First-principles data

Calculations on Cl on an Al site at the Σ7 (321)[-111] symmetric tilt grain boundary of CsCl-structured RuAl (one Al atom replaced by solute per 1.00 nm² of GB, 2.2 Å from the boundary plane) with r²SCAN (remark: not checked against measurements) yield an impurity segregation energy with respect to a substitutional lattice site in bulk RuAl (negative if bound) of -0.83 eV.